Simulation summary

According to r2SCAN, Zr2Mn3Al (C2/m, no. 12) has a nearest neighbours (Mn–Mn) of 2.59 Å, a nearest neighbours (Mn–Al) of 2.62 Å and a nearest neighbours (Zr–Mn) of 3.02 Å. According to r2SCAN, RbYP2O7 (P2_1/c, no. 14) has a mean Bader basin volume (Rb) of 27.7 Å³, a mean Bader basin volume (Y) of 12.5 Å³, a mean Bader basin volume (P) of 2.8 Å³ and a mean Bader basin volume (O) of 17.7 Å³.